First-principles data

[RPBE on r2SCAN geometries] dipalladium silicide (Pd2Si) (P-62m), vacancy-assisted bismuth migration, Pd sublattice, paired with V_Pd, rich limits at the elemental references or the onset of spontaneous vacancy formation, other compounds not considered (remark: the same calculation in r2SCAN missed its lab check; diffusion in real samples may be far faster): activation energy of diffusion with equilibrium vacancies (Pd-rich) = 2.18 eV, activation energy of diffusion with equilibrium vacancies (Si-rich) = 1.19 eV
[PBEsol on r2SCAN geometries] molybdenum hemicarbide (Mo2C) (Pbcn), vacancy-assisted tantalum migration, replacing molybdenum, paired with a molybdenum vacancy, axes a < c < b, rich limits from the pure elements or spontaneous vacancy formation, competing compounds not considered (remark: the same calculation in r2SCAN missed its lab check; diffusion in real samples may be far faster): activation energy of diffusion with equilibrium vacancies (Mo-rich) = 5.67 eV, activation energy of diffusion with equilibrium vacancies (C-rich) = 5.36 eV
[optB86b-vdW on r2SCAN geometries] molybdenum monocarbide (MoC) (P-6m2), vacancy-assisted germanium migration, C sublattice, paired with V_C, rich limits at the elemental references or the onset of spontaneous vacancy formation, other compounds not considered (remark: the same calculation in r2SCAN missed its lab check; diffusion in real samples may be far faster): activation energy of diffusion with equilibrium vacancies (Mo-rich) = 4.17 eV, activation energy of diffusion with equilibrium vacancies (C-rich) = 4.62 eV
[optB86b-vdW on r2SCAN geometries] Al3 Ni2 (P-3m1), vacancy-assisted scandium migration, Al sublattice, paired with V_Al, rich limits at the elemental references or the onset of spontaneous vacancy formation, other compounds not considered (remark: the same calculation in r2SCAN missed its lab check; an upper bound; diffusion in real samples may be far faster): activation energy of diffusion with equilibrium vacancies (Ni-rich) = 2.45 eV, activation energy of diffusion with equilibrium vacancies (Al-rich) = 3.48 eV
[RPBE on r2SCAN geometries] ruthenium monosilicide (RuSi) (Pm-3m), vacancy-assisted hafnium migration, Si sublattice, paired with V_Si, rich limits at the elemental references or the onset of spontaneous vacancy formation, other compounds not considered (remark: the same calculation in r2SCAN missed its lab check; diffusion in real samples may be far faster): activation energy of diffusion with equilibrium vacancies (Ru-rich) = 3.38 eV, activation energy of diffusion with equilibrium vacancies (Si-rich) = 3.85 eV
[optB86b-vdW on r2SCAN geometries] niobium disilicide (NbSi2) (P6222), vacancy-assisted germanium migration, Si sublattice, paired with V_Si, rich limits at the elemental references or the onset of spontaneous vacancy formation, other compounds not considered (remark: the same calculation in r2SCAN missed its lab check; diffusion in real samples may be far faster): activation energy of diffusion with equilibrium vacancies (Nb-rich) = 2.28 eV, activation energy of diffusion with equilibrium vacancies (Si-rich) = 3.08 eV
[DFT (r2SCAN)] tungsten silicide (WSi2) (I4/mmm), vacancy-assisted germanium migration, Si sublattice, paired with V_Si, rich limits at the elemental references or the onset of spontaneous vacancy formation, other compounds not considered (remark: this method missed its lab check; may not be converged with the cell's size; diffusion in real samples may be far faster): activation energy of diffusion with equilibrium vacancies (W-rich) = 2.15 eV, activation energy of diffusion with equilibrium vacancies (Si-rich) = 2.61 eV
[optB86b-vdW on r2SCAN geometries] titanium(IV) carbide (TiC) (Fm-3m), vacancy-assisted gallium migration, C sublattice, paired with V_C, rich limits at the elemental references or the onset of spontaneous vacancy formation, other compounds not considered (remark: the same calculation in r2SCAN missed its lab check; diffusion in real samples may be far faster): activation energy of diffusion with equilibrium vacancies (Ti-rich) = 2.64 eV, activation energy of diffusion with equilibrium vacancies (C-rich) = 3.50 eV
[RPBE on r2SCAN geometries] rhenium (Re) (P63/mmc), vacancy-assisted potassium migration, substitutional on the Re site, paired with V_Re (remark: the same calculation in r2SCAN missed its lab check on differences between solutes; may not be converged with the cell's size): activation energy of diffusion with equilibrium vacancies = 3.56 eV, activation energy of diffusion at a fixed vacancy concentration = 0.43 eV
[optB86b-vdW on r2SCAN geometries] Al1 C1 Ti2 (P63/mmc), vacancy-assisted platinum migration, substitutional on the Al site, paired with V_Al (remark: the same calculation in r2SCAN missed its lab check; diffusion in real samples may be far faster): activation energy of diffusion with equilibrium vacancies (against bulk Al) = 3.66 eV
[optB86b-vdW on r2SCAN geometries] TaN (P-62m), Fe migration by the vacancy mechanism, on Ta's site, paired with a vacancy of Ta, rich limits set by the pure elements or spontaneous vacancies, ignoring other compounds (remark: the same calculation in r2SCAN missed its lab check; may not be converged with the cell's size; diffusion in real samples may be far faster): activation energy of diffusion with equilibrium vacancies (Ta-rich) = 6.58 eV, activation energy of diffusion with equilibrium vacancies (N-rich) = 3.90 eV
[DFT (r2SCAN)] MoP (P-6m2), Ge migration by the vacancy mechanism, on P's site, paired with a vacancy of P, rich limits set by the pure elements or spontaneous vacancies, ignoring other compounds (remark: this method missed its lab check; diffusion in real samples may be far faster): activation energy of diffusion with equilibrium vacancies (Mo-rich) = 3.71 eV, activation energy of diffusion with equilibrium vacancies (P-rich) = 5.13 eV
[PBEsol on r2SCAN geometries] trimolybdenum silicide (Mo3Si) (Pm-3n), vacancy-assisted aluminum migration, Mo sublattice, paired with V_Mo, rich limits at the elemental references or the onset of spontaneous vacancy formation, other compounds not considered (remark: the same calculation in r2SCAN missed its lab check; an upper bound; diffusion in real samples may be far faster): activation energy of diffusion with equilibrium vacancies (Mo-rich) = 4.44 eV, activation energy of diffusion with equilibrium vacancies (Si-rich) = 3.95 eV
[DFT (r2SCAN)] TiTaN2 (I41/amd), Ga migration by the vacancy mechanism, an ordered alloy, on N's site, paired with a vacancy of N (remark: this method missed its lab check; diffusion in real samples may be far faster): activation energy of diffusion with equilibrium vacancies (against N2) = 4.23 eV
[optB86b-vdW on r2SCAN geometries] TiSi2 (Cmcm), W migration by the vacancy mechanism, on Ti's site, paired with a vacancy of Ti, axes a < c < b, rich limits set by the pure elements or spontaneous vacancies, ignoring other compounds (remark: the same calculation in r2SCAN missed its lab check; an upper bound; diffusion in real samples may be far faster): activation energy of diffusion with equilibrium vacancies (Ti-rich) = 7.81 eV, activation energy of diffusion with equilibrium vacancies (Si-rich) = 6.11 eV
[PBEsol on r2SCAN geometries] Ru1 Ti1 (Pm-3m), vacancy-assisted iron migration, Ru sublattice, paired with V_Ru, rich limits at the elemental references or the onset of spontaneous vacancy formation, other compounds not considered (remark: the same calculation in r2SCAN missed its lab check; an upper bound; diffusion in real samples may be far faster): activation energy of diffusion with equilibrium vacancies (Ru-rich) = 6.86 eV, activation energy of diffusion with equilibrium vacancies (Ti-rich) = 5.35 eV